{"formula": "clean (110) surface of tungsten", "case": "MoO2Cl2 adsorbed on a full inhibitor layer of butanal (bound by butanal → C4H7O* + ½ H2; 4.0 per nm²), less one molecule per cell,, surface cell area 1.48 nm²", "xc": "r²SCAN+rVV10", "closest approach of the molecule's Mo to any inhibitor O atom [Å]": 2.06, "closest approach of the molecule's O to any surface W atom [Å]": 1.96, "height of the precursor Mo atom above the topmost heavy atom of the undisturbed layer [Å]": -2.3, "net Bader charge of the adsorbed molecule [e]": -1.42}